Simulation summary

| crystal | symmetry | case | theory | energy relative to the unstrained cell [meV/atom] | uniaxial stress, positive in tension [GPa] |
|---|---|---|---|---|---|
| orthorhombic B3N2P | Imm2 | under uniaxial strain of +1.6% in the [100] direction, other dimensions fixed | LDA | 3.437 | 9.231 |